DFT-PBEsol gives LaZrPd$_{6}$ (P4/mmm) (ε_[100] = +1.5%, uniaxial) a calculated E$_{gap}$ of 0.00 eV. DFT-HSE06 gives dolomite-type MgCdC$_{2}$O$_{6}$ a calculated E$_{gap}$ of 5.68 eV. DFT-PBEsol predicts that Cu2RhBr6 (R-3) (on the lattice of Cu2RhCl6) has a calculated E$_{gap}$ of 0.00 eV. rVV10 predicts that C$_{20}$H$_{20}$F$_{6}$O$_{4}$PS$_{12}$ (P$\bar{1}$) (P = 1 GPa) has a calculated E$_{gap}$ of 0.00 eV.